DFT results

SiGe2N4 in P2_1/m
functional: DFT-PBEsol
minimum distance from N to its nearest neighbors: 1.730 Å
largest N–ligand distance in the first coordination shell: 1.856 Å

YSc3Al2N6 in C2
functional: DFT-PBE
minimum distance from N to its nearest neighbors: 2.047 Å
largest N–ligand distance in the first coordination shell: 2.342 Å

InGaN2 in Cm
functional: DFT-PBEsol
minimum distance from N to its nearest neighbors: 1.936 Å
largest N–ligand distance in the first coordination shell: 2.193 Å

ZnGeN2 in R3m, at p = 2.5 GPa
functional: DFT-PBEsol
remark: doubtful
minimum distance from N to its nearest neighbors: 1.774 Å

MgGeN2 in P3m1, (0001) plane strained biaxially by -2.25%, remaining dimensions unchanged
functional: DFT-PBEsol
remark: doubtful
minimum distance from N to its nearest neighbors: 1.763 Å

SiGeN2F2 in Cmmm, at 4.5 GPa
functional: PBE+D3(BJ)
remark: doubtful
minimum distance from N to its nearest neighbors: 1.777 Å

Hf2Ti2CN3 in Cm
functional: DFT-r2SCAN
minimum distance from N to its nearest neighbors: 2.177 Å
largest N–ligand distance in the first coordination shell: 2.244 Å

InAl2N3 in Cc
functional: DFT-PBEsol
minimum distance from N to its nearest neighbors: 1.872 Å
largest N–ligand distance in the first coordination shell: 2.169 Å

YSc2N3 in C2/m
functional: DFT-r2SCAN
minimum distance from N to its nearest neighbors: 2.274 Å
largest N–ligand distance in the first coordination shell: 2.399 Å

YSc6InN8 in C2/m
functional: DFT-PBE
minimum distance from N to its nearest neighbors: 2.214 Å
largest N–ligand distance in the first coordination shell: 2.401 Å

Ga7AlN8 in Cm
functional: DFT-PBE
minimum distance from N to its nearest neighbors: 1.907 Å
largest N–ligand distance in the first coordination shell: 1.981 Å

B2NAs in C2/m
functional: rVV10
minimum distance from N to its nearest neighbors: 1.446 Å
largest N–ligand distance in the first coordination shell: 1.534 Å

Ti2Nb3VN6 in Cm
functional: DFT-PBE
minimum distance from N to its nearest neighbors: 2.028 Å
largest N–ligand distance in the first coordination shell: 2.260 Å

In3Ga2AlN6 in Cm
functional: DFT-PBE
minimum distance from N to its nearest neighbors: 1.908 Å
largest N–ligand distance in the first coordination shell: 2.240 Å

HfNbN2 in Cm
functional: DFT-r2SCAN
minimum distance from N to its nearest neighbors: 2.178 Å
largest N–ligand distance in the first coordination shell: 2.407 Å

Zn2BiNbN4 in Pm
functional: DFT-PBEsol
remark: doubtful
minimum distance from N to its nearest neighbors: 1.814 Å

In2GaAlN4 in Cm
functional: DFT-PBE
minimum distance from N to its nearest neighbors: 1.935 Å
largest N–ligand distance in the first coordination shell: 2.198 Å

NbTi5C2N2 in C2
functional: DFT-r2SCAN
minimum distance from N to its nearest neighbors: 2.089 Å
largest N–ligand distance in the first coordination shell: 2.147 Å

InAl3N4 in Cm
functional: DFT-r2SCAN
minimum distance from N to its nearest neighbors: 1.853 Å
largest N–ligand distance in the first coordination shell: 2.122 Å

GeSi2N4 in Pm
functional: DFT-PBE
minimum distance from N to its nearest neighbors: 1.728 Å
largest N–ligand distance in the first coordination shell: 1.865 Å

Ti6CN5 in C2/m
functional: DFT-r2SCAN
minimum distance from N to its nearest neighbors: 2.112 Å
largest N–ligand distance in the first coordination shell: 2.177 Å

SiGe5N8 in Pm
functional: DFT (LDA)
minimum distance from N to its nearest neighbors: 1.731 Å
largest N–ligand distance in the first coordination shell: 1.867 Å

AlGaB4N6 in Pm
functional: DFT-r2SCAN
minimum distance from N to its nearest neighbors: 1.502 Å
largest N–ligand distance in the first coordination shell: 1.685 Å

HfZr6TiN8 in P2/m
functional: DFT-r2SCAN
minimum distance from N to its nearest neighbors: 2.214 Å
largest N–ligand distance in the first coordination shell: 2.323 Å